α-quartz SiO2(0001) with 9.7 geminal silanols per nm², ordered monolayer of the aminosilane C12H29NSi (O-H* + R-SiMe2(NMe2) → O-SiMe2R* + HNMe2, R = octyl)
functional: optB88-vdW on rev-vdW-DF2 geometries
remark: not checked against measurements; a small difference, which magnifies errors
reaction energy per additional molecule as coverage goes from 1.95 to 2.44 nm⁻² (negative if favourable): -1.3 eV
reaction energy per additional molecule as coverage goes from 2.44 to 3.25 nm⁻² (negative if favourable): -0.2 eV

O-precovered Ru(0001) (0.25 ML, hcp sites, 2×2), Si atom (bonded to 2 H and 2 I, and to O of the surface) of intact adsorbed SiH2I2, at a coverage of 0.99/nm²
functional: r2SCAN ΔSCF on r2SCAN+rVV10 geometries
remark: its lab check passed, but had no case like this; at best metastable, as a reacted form is lower
E_B(Si 2p3/2) (E_F = 0, calibrated to one experimental line): 100.58 eV

wurtzite gallium nitride (space group P6_3mc, #186), sodium replacing gallium (Na(Ga)), q = -2, n_def = 1 × 10²⁰ cm⁻³, no scattering by free carriers
functional: r2SCAN + T-matrix and Boltzmann transport
remark: this method missed its lab check on dopants that give free carriers
mean phonon-defect scattering rate τ⁻¹ at 1 THz from the mass perturbation V_M alone: 0.020 ns⁻¹
mean phonon-defect scattering rate τ⁻¹ at 1.5 THz from the mass perturbation V_M alone: 0.097 ns⁻¹
mean phonon-defect scattering rate τ⁻¹ at 2 THz from the mass perturbation V_M alone: 0.30 ns⁻¹
mean phonon-defect scattering rate τ⁻¹ at 3 THz from the mass perturbation V_M alone: 1.5 ns⁻¹
mean phonon-defect scattering rate τ⁻¹ at 4 THz from the mass perturbation V_M alone: 5.1 ns⁻¹
mean phonon-defect scattering rate τ⁻¹ at 6 THz from the mass perturbation V_M alone: 38 ns⁻¹

*C2H2 + *O → *CHC + *OH on Mo(110)
functional: optB88-vdW//rev-vdW-DF2
remark: not checked against measurements
reaction energy with each species adsorbed separately: 1.10 eV

uncovered amorphous HfO2 surface, top Hf atom (originally bonded to 5 O) carrying 2 CH3COO (the surface has 2 H on its O atoms), 1.19 nm² surface cell
functional: r2SCAN+rVV10
remark: a state may be metastable; one patch of a glass that a learned potential made
Bader charge on Hf: 2.76 e
summed ligand Bader charge: -1.47 e
outward displacement of the Hf atom: 0.29 Å
shortest Hf–surface bond length: 1.94 Å
number of bonds anchoring the hafnium atom to the surface that remain: 5

a-InGaZnO4, O atom (bonded to 2 In and 1 Ga; to 2 In, 1 Ga and 1 Zn without the defect; 1.80 Å from the defect) at interstitial H (charge +1; as a hydroxyl; nearest metals Zn at 2.5 Å, In at 2.6 Å, Ga at 3.0 Å, In at 3.0 Å and In at 3.2 Å)
functional: r2SCAN meta-GGA
remark: such values missed their lab check; a learned potential made the glass; includes a lasting rearrangement of the glass; the sign means little, as η is near 1
C_Q (e²qQ/h) of ¹⁷O: 3.66 MHz
η_Q: 0.91

Al/Ir-terminated IrAl(110) with F in a subsurface interstitial position, F coverage of 2.0 atoms/nm², most favorable site at most 2.15 Å beneath the surface
functional: rev-vdW-DF2
remark: this method missed its lab check on pure metals; a whole plane shifted sideways, so it may depend on the slab's size
absorption energy E_abs of F referenced to HF(g) − 1/2 H2(g) (negative when exothermic): 3.81 eV

A15 V3Ir
functional: r2SCAN meta-GGA
cell parameter a: 4.756 Å
measured: a = 4.785 Å (Cr3Si type)

fluorine-passivated Si(100)-2×1 surface with a single F on every dimer atom, C atom (in C4H10Ga; bonded to 2 H, C and Ga; one of 2 alike) of reacted GaEt3 (split into C4H10FGa (with F from the slab, with no bond to the surface) and C2H5 (on Si)), at a coverage of 0.85/nm²
functional: HSE06 ΔSCF on r2SCAN+rVV10 geometries
remark: not checked against measurements; other products may be lower
core-level C 1s binding-energy shift (relative to C bonded to 2 H, C and Ga in gaseous GaEt3): 0.27 eV

(0001)-oriented β-Si3N4 with 6.0 NH2 and 6.0 NH surface species per nm², band of the antisymmetric deformation of CH3 bonded to C (mixed with the antisymmetric deformation of CH3 bonded to N; scissor of CH2 bonded to C and N; 7 modes per cell) at the reacting site after the step N-H* + Hf(NEtMe)4 → N-Hf(NEtMe)3* + HNEtMe, cell area 1.5 nm²
functional: r2SCAN+rVV10
remark: the product may have lower forms
relative contribution of the named vibration to the band: 61 %

monoclinic zirconium dioxide (space group P2_1/c, #14), nitrogen–vacancy defect pair (N(O)–V(O)), charge 0, spin 1/2, on the O site with 4 Zr at a mean 2.21 Å and the O site with 3 Zr at a mean 2.09 Å, about C1 symmetry, nucleus: Zr with 5 O at 2.06 to 2.29 Å and 1 N at 2.09 Å, 3.48 Å from the atom with the most spin
functional: DD-PBE0 on HSE06 geometries
remark: hardly checked against measurements for such a metal; much of the isotropic part may be the PAW potential's error; the isotropic part is numerically unsure by about 3 MHz; the orbital term is left out, and may be large; the isotropic part lacks core polarization
isotropic component of the ⁹¹Zr hyperfine tensor: -10.3 MHz

Al(C2H5)3 adsorbed on Al-terminated θ-CuAl2(001)
functional: optB88-vdW//rev-vdW-DF2
remark: the same calculation in rev-vdW-DF2 missed its lab check
chemisorption or physisorption energy (negative if bound): -1.29 eV
formation energy referenced to solid Al and gas-phase CH4 and H2: 2.91 eV

gas-phase dissociative electron attachment e⁻ + MnMe → Mn + CH3⁻
functional: ωB97M-V//ωB97X-D3(BJ)
remark: not checked against measurements; a ground state's spin is unsure
E_th (thermochemical, 0 K): 1.13 eV

gaseous NiCpH, name: (cyclopentadienyl)hydridonickel
functional: PBE0-D3(BJ)//ωB97X-D3(BJ)
remark: the singlet is spin-contaminated, so the true gap is probably about twice this
singlet–triplet electronic energy gap (E_S − E_T): 0.41 eV

the reaction MoOCl4* + H* → MoOCl3* + HCl* on Mo/N-terminated β-Mo2N(001)
functional: optB88-vdW//rev-vdW-DF2
remark: the same calculation in rev-vdW-DF2 missed its lab check; probably too high; only an estimate, as no saddle converged
transition-state energy relative to the separately adsorbed reactants: 1.15 eV

sinoite (disilicon dinitride oxide), oxygen–hydrogen defect pair (O(N)–H(i)), q = 0
functional: r2SCAN meta-GGA
remark: such values missed their lab check
initial-state ΔBE(O 1s) vs. defect-free crystal (single atom at r = 1.3 Å from defect center): -0.13 eV
initial-state ΔBE(N 1s) vs. defect-free crystal (single atom at r = 1.8 Å from defect center): -0.08 eV
initial-state ΔBE(N 1s) vs. defect-free crystal (single atom at r = 1.9 Å from defect center): -0.03 eV
initial-state ΔBE(O 1s) vs. defect-free crystal (single atom at r = 2.1 Å from defect center): 0.16 eV
initial-state ΔBE(N 1s) vs. defect-free crystal (single atom at r = 3.2 Å from defect center): 0.07 eV
initial-state ΔBE(N 1s) vs. defect-free crystal (single atom at r = 3.4 Å from defect center): 0.12 eV